{"formula": "a-InGaZnO4 obtained at a quenching rate of 270 K ps⁻¹", "case": "Zn atom (bonded to 4 O; 3.89 Å from the defect) at an O vacancy holding one H (charge +1; as H on metal; the missing O was bonded to 2 In, 1 Ga and 1 Zn; nearest metals Ga at 1.8 Å, In at 2.2 Å, In at 2.3 Å, Zn at 2.4 Å and In at 3.6 Å)", "xc": "LAK on r2SCAN geometries", "remark": "such values missed their lab check; a learned potential made the glass", "⁶⁷Zn quadrupolar coupling constant C_Q [MHz]": 27.5}
{"formula": "α-quartz SiO2(0001) with 9.7 geminal silanols per nm², after replacing 3.5 OH per nm² by F", "case": "1.44 nm² cell", "xc": "r2SCAN+rVV10", "mean Bader charge before modification of surface Si bonded to 1 F of the added atoms [e]": 3.35, "mean QTAIM (Bader) atomic charge of surface Si in the modified surface, 1 added F attached [e]": 3.36, "mean Si–O back-bond length before modification, for back bonds that stay intact, surface Si bonded to 1 of the added F [angstrom]": 1.620, "mean Si–O back-bond length after modification, intact back bonds of surface Si bonded to 1 added F [angstrom]": 1.611}
{"formula": "In-Ga-Zn oxide (amorphous, 5:1:3 metal atomic ratio)", "case": "O atom (bonded to 4 In at 2.18 to 2.33 Å), undefected host, quenched structure no. 4", "xc": "DFT-r2SCAN", "remark": "such values missed their lab check; a learned potential made the glass", "nuclear quadrupole coupling constant C_Q of ¹⁷O [MHz]": 2.14, "asymmetry parameter of the nuclear quadrupole interaction": 0.45}
{"formula": "BaTiO3 perovskite containing 1 barium vacancy and 1 oxygen vacancy per 8 formula units", "case": "most favorable arrangement found, cell and ions relaxed, space group Cm (No. 8), referred to pseudo-cubic axes a ≤ b ≤ c", "xc": "DFT-PBEsol", "remark": "not checked against measurements; the cell is polar, so this may be a frozen ferroelectric's response; includes local shifts around the defects", "formal-charge ionic polarization [μC/cm²]": 17.8}
{"formula": "amorphous In-Zn oxide (In:Zn = 1:3)", "case": "O atom (bonded to 2 In and 2 Zn; 3.52 Å from the defect) at interstitial H (charge +1; as a hydroxyl; nearest metals Zn at 2.4 Å, Zn at 2.5 Å, Zn at 2.6 Å, In at 2.7 Å and Zn at 2.8 Å)", "xc": "LAK on r2SCAN geometries", "remark": "such values missed their lab check; a learned potential made the glass; includes a lasting rearrangement of the glass", "nuclear quadrupole coupling constant C_Q of ¹⁷O [MHz]": 1.86}
{"formula": "the second intermediate in the aqueous cleavage of the Si-O bond of SiF3-OSi(OH)3 (a cluster model of SiO2) by two HF", "case": "3 further explicit waters, etchant at 1 mol/L, its parts already together, associative path; at this point: adduct", "xc": "ωB97M-V/SMD//B3LYP-D4", "Wiberg bond index (WBI) for the Si-O bond to the departing group": 0.46, "charge of the central Si in Knizia's intrinsic atomic orbital scheme [e]": 2.00, "leaving-oxygen IAO charge [e]": -0.97}
{"formula": "gaseous ZnCl2(SMe2)", "case": "name: dichloro(dimethyl sulfide)zinc", "xc": "PBE0-D3(BJ)//ωB97X-D3(BJ)", "remark": "not checked against measurements", "vertical ionization energy [eV]": 9.58, "IP_ad (cation is a complex of weakly interacting fragments) [eV]": 8.83, "adiabatic electron affinity (AEA) [eV]": 0.64, "vertical photodetachment energy of the anion [eV]": 1.85}
{"formula": "dissociative ionization channel e⁻ + FeI2(CO)4 → FeI2(CO)3⁺ + CO + 2e⁻ (gas phase, rearranged cation)", "xc": "PBE0-D3(BJ)//ωB97X-D3(BJ)", "remark": "not checked against measurements; a ground state's spin is unsure; lacks the spin-orbit correction", "reaction threshold energy from thermochemistry at 0 K [eV]": 9.77}
{"formula": "wurtzite Al0.67Sc0.33N with Ti on 4.17% of the cation sites and C on 4.17% of the anion sites", "case": "zero stress, single Al30Sc16Ti2C2N46 SQS, monodomain state", "xc": "DFT-r2SCAN", "remark": "not checked against measurements", "piezoelectric stress constant e33 [C/m²]": 2.58, "piezoelectric stress constant e31 [C/m²]": -0.71, "piezoelectric stress constant e15 [C/m²]": -0.20, "effective piezoelectric stress coefficient e31,f of a clamped film [C/m²]": -2.38}
{"formula": "C", "sg": "Fd-3m", "case": "N on C's site, charge 0, spin 1/2, about C3v symmetry, nucleus: C with 3 C at 1.48 Å, with the most spin", "xc": "r2SCAN on HSE06 geometries", "remark": "in a test radical the isotropic part was over 25% off the all-electron value", "isotropic HFCC for ¹³C [MHz]": 232, "dipolar part of the ¹³C hyperfine interaction, (A∥ − A_iso)/2 [MHz]": 70.6}
{"formula": "gas-phase reaction SiH(NMe2)3 + NH3 → Si(NH2)(NMe2)3 + H2", "xc": "transition-state theory on r2SCAN-D4//PBE0-D3(BJ)", "remark": "not checked against measurements; the barrier from the reactants' complex may be much higher", "common logarithm of the pseudo-unimolecular rate constant in s⁻¹ at 200 °C with the co-reactant at 100 Pa": -15.2, "common logarithm of the pseudo-unimolecular rate constant in s⁻¹ at 300 °C with the co-reactant at 100 Pa": -12.2, "common logarithm of the pseudo-unimolecular rate constant in s⁻¹ at 400 °C with the co-reactant at 100 Pa": -10.0}
{"formula": "gas-phase dissociative ionization e⁻ + SeMe → Se⁺ + CH3 + 2 e⁻", "xc": "B2GP-PLYP-D3(BJ)//ωB97X-D3(BJ)", "remark": "not checked against measurements", "reaction threshold energy from thermochemistry at 0 K [eV]": 12.23}